Simulation summary

We ran DD-PBE0 on chlorine substituting for oxygen in amorphous InGaZnO₄ with a low density of 5.24 g/cm³ (in place of an O atom that had two Ga neighbors at 1.81 and 1.86 Å and one Zn neighbor at 2.00 Å) (remark: a learned potential made the glass; not checked against measurements; one site in one model) and found that its ΔE_rxn of O vacancy filling (½Cl₂ reference, charge 0 → +1, EF = EC, negative when favored) is -1.34 eV and its ΔE_rxn of O vacancy filling (½Cl₂ reference, charge +2 → +1, EF = EC, negative when favored) is -3.52 eV.

When nitrogen substituting for oxygen in amorphous indium gallium zinc oxide (In:Ga:Zn = 4:2:3) (O site, originally CN = 3 with r(O–In) = 2.07, 2.10, 2.17 Å) is calculated with r2SCAN meta-GGA (remark: a learned potential made the glass; not checked against measurements, and a related check on crystals missed; one site in one model), the ΔE_rxn of O vacancy filling (½N₂ reference, charge 0 → -1, EF = EC, negative when favored) is 1.50 eV and the ΔE_rxn of O vacancy filling (½N₂ reference, charge +2 → -1, EF = EC, negative when favored) is 2.07 eV.

When substitutional F on the O site in amorphous In-Ga-O (In:Ga = 3:1) (O site, originally CN = 3 with r(O–In) = 2.14, 2.19, 2.28 Å) is calculated with HISS (remark: a learned potential made the glass; not checked against measurements; one site in one model), the ΔE_rxn of O vacancy filling (½F₂ reference, charge 0 → +1, EF = EC, negative when favored) is -4.96 eV and the ΔE_rxn of O vacancy filling (½F₂ reference, charge +2 → +1, EF = EC, negative when favored) is -5.27 eV.

We ran HSE06 (relaxed in HSE06) on substitutional N on the O site in amorphous Ga-Zn-O (Ga:Zn = 2:1) (in place of an O atom that had two Ga neighbors at 1.81 and 1.88 Å and one Zn neighbor at 1.99 Å) (remark: a learned potential made the glass; not checked against measurements, and a related check on crystals missed; one site in one model) and found that its ΔE_rxn of O vacancy filling (½N₂ reference, charge 0 → -1, EF = EC, negative when favored) is -0.20 eV and its ΔE_rxn of O vacancy filling (½N₂ reference, charge +2 → -1, EF = EC, negative when favored) is -0.44 eV.

When substitutional F on the O site in amorphous Ga-Zn-O (Ga:Zn = 5:1) (O site, originally CN = 3 with r(O–Ga) = 1.85, 1.85, 1.89 Å) is calculated with r2SCAN meta-GGA (remark: a learned potential made the glass; not checked against measurements; one site in one model; a lower form of another sort isn't counted), the ΔE_rxn of O vacancy filling (½F₂ reference, charge 0 → +1, EF = EC, negative when favored) is -3.40 eV and the ΔE_rxn of O vacancy filling (½F₂ reference, charge +2 → +1, EF = EC, negative when favored) is -3.25 eV.

When substitutional N on the O site in amorphous Ga-Zn-O (Ga:Zn = 1:5) (mean across sites) is calculated with HSE06 hybrid DFT (remark: a learned potential made the glass; not checked against measurements, and a related check on crystals missed), the ΔE_rxn of O vacancy filling (½N₂ reference, charge 0 → -1, EF = EC, negative when favored) is 0.24 eV and the ΔE_rxn of O vacancy filling (½N₂ reference, charge +2 → -1, EF = EC, negative when favored) is -0.67 eV.

When substitutional Cl on the O site in amorphous In-Ga-O (In:Ga = 2:1) (mean across sites) is calculated with r2SCAN meta-GGA (remark: a learned potential made the glass; not checked against measurements; only 4 of 8 sites gave a value; the sites that gave a value needn't be typical), the ΔE_rxn of O vacancy filling (½Cl₂ reference, charge 0 → +1, EF = EC, negative when favored) is -2.21 eV and the ΔE_rxn of O vacancy filling (½Cl₂ reference, charge +2 → +1, EF = EC, negative when favored) is -1.10 eV.

When F on O's site in amorphous Ga-Zn oxide (Ga:Zn = 1:1) (at an O site originally bonded to Ga at 1.83 Å, Ga at 1.84 Å, Zn at 1.98 Å) is calculated with HSE06 (relaxed in HSE06) (remark: a learned potential made the glass; not checked against measurements; one site in one model), the ΔE_rxn of O vacancy filling (½F₂ reference, charge 0 → +1, EF = EC, negative when favored) is -3.58 eV and the ΔE_rxn of O vacancy filling (½F₂ reference, charge +2 → +1, EF = EC, negative when favored) is -5.59 eV.

We ran r2SCAN meta-GGA on fluorine substituting for oxygen in amorphous indium gallium zinc oxide (In:Ga:Zn = 1:1:4) (at an O position whose bonds to Zn were 1.99, 2.03, 2.04 and 2.09 Å long before the defect was created) (remark: a learned potential made the glass; not checked against measurements; one site in one model) and found that its ΔE_rxn of O vacancy filling (½F₂ reference, charge 0 → +1, EF = EC, negative when favored) is -5.04 eV and its ΔE_rxn of O vacancy filling (½F₂ reference, charge +2 → +1, EF = EC, negative when favored) is -4.88 eV.

When N on O's site in amorphous In-Ga-Zn oxide (In:Ga:Zn = 3:1:2) (at an O site originally bonded to Ga at 1.80 Å, In at 2.07 Å, In at 2.24 Å) is calculated with r2SCAN meta-GGA (remark: a learned potential made the glass; not checked against measurements, and a related check on crystals missed; one site in one model), the ΔE_rxn of O vacancy filling (½N₂ reference, charge 0 → -1, EF = EC, negative when favored) is 0.98 eV and the ΔE_rxn of O vacancy filling (½N₂ reference, charge +2 → -1, EF = EC, negative when favored) is 1.61 eV.

We ran DD-PBE0 on substitutional N on the O site in amorphous In-Zn-O (In:Zn = 1:1) (in place of an O atom that had two Zn neighbors at 1.86 and 1.88 Å and one In neighbor at 2.07 Å) (remark: a learned potential made the glass; not checked against measurements, and a related check on crystals missed; one site in one model) and found that its ΔE_rxn of O vacancy filling (½N₂ reference, charge 0 → -1, EF = EC, negative when favored) is 0.75 eV and its ΔE_rxn of O vacancy filling (½N₂ reference, charge +2 → -1, EF = EC, negative when favored) is -0.67 eV.

When chlorine substituting for oxygen in amorphous indium gallium zinc oxide (In:Ga:Zn = 1:3:2) (in place of an O atom that had two Ga neighbors at 1.82 and 1.88 Å and one Zn neighbor at 1.94 Å) is calculated with HSE06 (relaxed in HSE06) (remark: a learned potential made the glass; not checked against measurements; one site in one model), the ΔE_rxn of O vacancy filling (½Cl₂ reference, charge 0 → +1, EF = EC, negative when favored) is -1.19 eV and the ΔE_rxn of O vacancy filling (½Cl₂ reference, charge +2 → +1, EF = EC, negative when favored) is -2.59 eV.

When chlorine substituting for oxygen in amorphous indium gallium zinc oxide (In:Ga:Zn = 1:1:2) (host O site with Zn/In/Zn/In neighbours originally at 1.98/2.11/2.13/2.21 Å) is calculated with HSE06 (relaxed in HSE06) (remark: a learned potential made the glass; not checked against measurements; one site in one model), the ΔE_rxn of O vacancy filling (½Cl₂ reference, charge +2 → +1, EF = EC, negative when favored) is -2.43 eV.

When N on O's site in amorphous In-Zn oxide (In:Zn = 2:1) (at an O site originally bonded to In at 2.05 Å, In at 2.10 Å, In at 2.20 Å, In at 2.34 Å) is calculated with HISS (remark: a learned potential made the glass; not checked against measurements, and a related check on crystals missed; one site in one model), the ΔE_rxn of O vacancy filling (½N₂ reference, charge 0 → -1, EF = EC, negative when favored) is 1.56 eV and the ΔE_rxn of O vacancy filling (½N₂ reference, charge +2 → -1, EF = EC, negative when favored) is 2.89 eV.

We ran HISS on N on O's site in amorphous In-Ga-Zn oxide (In:Ga:Zn = 4:1:1) (mean over sites) (remark: a learned potential made the glass; not checked against measurements, and a related check on crystals missed; the sites that gave a value needn't be typical) and found that its ΔE_rxn of O vacancy filling (½N₂ reference, charge +2 → -1, EF = EC, negative when favored) is 0.53 eV.

When F on O's site in amorphous In-Ga-Zn oxide (In:Ga:Zn = 1:2:1) (at an O site originally bonded to Ga at 1.85 Å, Zn at 1.94 Å, In at 2.27 Å) is calculated with HSE06 (relaxed in HSE06) (remark: a learned potential made the glass; not checked against measurements; one site in one model), the ΔE_rxn of O vacancy filling (½F₂ reference, charge 0 → +1, EF = EC, negative when favored) is -4.30 eV and the ΔE_rxn of O vacancy filling (½F₂ reference, charge +2 → +1, EF = EC, negative when favored) is -5.53 eV.

We ran HSE06 (relaxed in HSE06) on substitutional Cl on the O site in amorphous In-Ga-O (In:Ga = 1:1) (O site with d(O–Ga) = 1.83 Å and d(O–In) = 2.09, 2.10 Å in the defect-free cell) (remark: a learned potential made the glass; not checked against measurements; one site in one model) and found that its ΔE_rxn of O vacancy filling (½Cl₂ reference, charge +2 → +1, EF = EC, negative when favored) is -1.14 eV.

When F on O's site in amorphous In-Ga-Zn oxide (In:Ga:Zn = 5:1:6) (at an O site originally bonded to Ga at 1.84 Å, In at 2.06 Å, In at 2.16 Å) is calculated with r2SCAN meta-GGA (remark: a learned potential made the glass; not checked against measurements; one site in one model; includes a lasting rearrangement of the glass), the ΔE_rxn of O vacancy filling (½F₂ reference, charge 0 → +1, EF = EC, negative when favored) is -4.00 eV and the ΔE_rxn of O vacancy filling (½F₂ reference, charge +2 → +1, EF = EC, negative when favored) is -4.21 eV.

When the Cl_O defect in amorphous In₂O₃ (at an O position whose bonds to In were 2.06, 2.13, 2.21 and 2.44 Å long before the defect was created) is calculated with HISS (remark: a learned potential made the glass; not checked against measurements; one site in one model), the ΔE_rxn of O vacancy filling (½Cl₂ reference, charge 0 → +1, EF = EC, negative when favored) is -1.85 eV.

We ran HISS on the N_O defect in amorphous Ga₂O₃ (O site, originally CN = 3 with r(O–Ga) = 1.82, 1.84, 1.89 Å) (remark: a learned potential made the glass; not checked against measurements, and a related check on crystals missed; one site in one model) and found that its ΔE_rxn of O vacancy filling (½N₂ reference, charge 0 → -1, EF = EC, negative when favored) is -1.61 eV and its ΔE_rxn of O vacancy filling (½N₂ reference, charge +2 → -1, EF = EC, negative when favored) is -3.51 eV.

When fluorine substituting for oxygen in amorphous indium gallium zinc oxide (In:Ga:Zn = 2:1:3) (at an O site originally bonded to Ga at 1.84 Å, Zn at 2.00 Å, Ga at 2.15 Å, In at 2.18 Å) is calculated with HISS (remark: a learned potential made the glass; not checked against measurements; one site in one model), the ΔE_rxn of O vacancy filling (½F₂ reference, charge 0 → +1, EF = EC, negative when favored) is -4.47 eV and the ΔE_rxn of O vacancy filling (½F₂ reference, charge +2 → +1, EF = EC, negative when favored) is -4.80 eV.

When nitrogen substituting for oxygen in amorphous indium gallium zinc oxide (In:Ga:Zn = 2:1:2) (O site with d(O–Zn) = 1.98 Å and d(O–In) = 2.08, 2.09 Å in the defect-free cell) is calculated with HSE06 (relaxed in HSE06) (remark: a learned potential made the glass; not checked against measurements, and a related check on crystals missed; one site in one model), the ΔE_rxn of O vacancy filling (½N₂ reference, charge 0 → -1, EF = EC, negative when favored) is 0.85 eV and the ΔE_rxn of O vacancy filling (½N₂ reference, charge +2 → -1, EF = EC, negative when favored) is 0.94 eV.

We ran HSE06 (relaxed in HSE06) on fluorine substituting for oxygen in amorphous indium gallium zinc oxide (In:Ga:Zn = 3:1:1) (site: O, original bond lengths: O–Zn 2.00 and 2.06 Å, O–In 2.12 and 2.21 Å) (remark: a learned potential made the glass; not checked against measurements; one site in one model) and found that its ΔE_rxn of O vacancy filling (½F₂ reference, charge 0 → +1, EF = EC, negative when favored) is -4.81 eV and its ΔE_rxn of O vacancy filling (½F₂ reference, charge +2 → +1, EF = EC, negative when favored) is -4.54 eV.

We ran DD-PBE0 on nitrogen substituting for oxygen in amorphous indium gallium zinc oxide (In:Ga:Zn = 2:1:1) (site: O, original bond lengths: O–Zn 1.91 and 1.95 Å, O–In 2.18 and 2.28 Å) (remark: a learned potential made the glass; not checked against measurements, and a related check on crystals missed; one site in one model) and found that its ΔE_rxn of O vacancy filling (½N₂ reference, charge 0 → -1, EF = EC, negative when favored) is -0.20 eV and its ΔE_rxn of O vacancy filling (½N₂ reference, charge +2 → -1, EF = EC, negative when favored) is -0.67 eV.

We ran HSE06 hybrid DFT on substitutional Cl on the O site in amorphous In-Ga-O (In:Ga = 1:2) (at an O site originally bonded to Ga at 1.79 Å, Ga at 1.83 Å) (remark: a learned potential made the glass; not checked against measurements; one site in one model) and found that its ΔE_rxn of O vacancy filling (½Cl₂ reference, charge 0 → +1, EF = EC, negative when favored) is -0.11 eV and its ΔE_rxn of O vacancy filling (½Cl₂ reference, charge +2 → +1, EF = EC, negative when favored) is -2.55 eV.

We ran r2SCAN meta-GGA on substitutional F on the O site in amorphous In-Zn-O (In:Zn = 1:2) (site: O, original bond lengths: O–Zn 1.96 and 2.03 Å, O–In 2.06 and 2.46 Å) (remark: a learned potential made the glass; not checked against measurements; one site in one model) and found that its ΔE_rxn of O vacancy filling (½F₂ reference, charge 0 → +1, EF = EC, negative when favored) is -4.22 eV and its ΔE_rxn of O vacancy filling (½F₂ reference, charge +2 → +1, EF = EC, negative when favored) is -5.83 eV.

We ran HSE06 hybrid DFT on fluorine substituting for oxygen in amorphous indium gallium zinc oxide (In:Ga:Zn = 3:2:1) (O site with d(O–Zn) = 2.01 Å and d(O–In) = 2.04, 2.10 Å in the defect-free cell) (remark: a learned potential made the glass; not checked against measurements; one site in one model) and found that its ΔE_rxn of O vacancy filling (½F₂ reference, charge 0 → +1, EF = EC, negative when favored) is -4.16 eV and its ΔE_rxn of O vacancy filling (½F₂ reference, charge +2 → +1, EF = EC, negative when favored) is -4.06 eV.

We ran HSE06 hybrid DFT on chlorine substituting for oxygen in amorphous indium gallium zinc oxide (In:Ga:Zn = 5:1:3) (fourfold O site in the pristine host, with Ga at 1.88 Å and In at 2.16, 2.18 and 2.23 Å) (remark: a learned potential made the glass; not checked against measurements; one site in one model) and found that its ΔE_rxn of O vacancy filling (½Cl₂ reference, charge 0 → +1, EF = EC, negative when favored) is -0.68 eV and its ΔE_rxn of O vacancy filling (½Cl₂ reference, charge +2 → +1, EF = EC, negative when favored) is 0.15 eV.

We ran DD-PBE0 on N on O's site in amorphous Ga-Zn oxide (Ga:Zn = 1:2) (at an O site originally bonded to Ga at 1.83 Å, Ga at 1.85 Å, Zn at 1.99 Å) (remark: a learned potential made the glass; not checked against measurements, and a related check on crystals missed; one site in one model) and found that its ΔE_rxn of O vacancy filling (½N₂ reference, charge 0 → -1, EF = EC, negative when favored) is -1.20 eV and its ΔE_rxn of O vacancy filling (½N₂ reference, charge +2 → -1, EF = EC, negative when favored) is -3.80 eV.

When substitutional N on the O site in amorphous In-Zn-O (In:Zn = 5:1) (fourfold O site in the pristine host, with Zn at 2.07 Å and In at 2.16, 2.19 and 2.33 Å) is calculated with r2SCAN meta-GGA (remark: a learned potential made the glass; not checked against measurements, and a related check on crystals missed; one site in one model), the ΔE_rxn of O vacancy filling (½N₂ reference, charge 0 → -1, EF = EC, negative when favored) is 0.76 eV and the ΔE_rxn of O vacancy filling (½N₂ reference, charge +2 → -1, EF = EC, negative when favored) is 2.62 eV.